Simulation summary

When an ordered monolayer of C6H6O (R-OH → RO* + ½ H2, R = phenyl) on bare (111)-oriented nickel surface (packing density 4.81 molecules/nm², 2 per supercell) is calculated with rev-vdW-DF2 (remark: not checked against measurements; uncertain by about 0.2 μB), the spin moment change Δm_s of the FM slab on coating is 0.3 μB per molecule.

We ran BEEF-vdW on rev-vdW-DF2 geometries on an ordered monolayer of the alkyne C12H5F17 (R-C≡CH → RCC* + ½ H2, R = 1H,1H,2H,2H-perfluorodecyl) on bare (0001)-oriented cobalt surface (packing density 3.17 molecules/nm², 1 per supercell) (remark: not checked against measurements; uncertain by about 0.2 μB) and found that its spin moment change Δm_s of the FM slab on coating is -1.3 μB per molecule.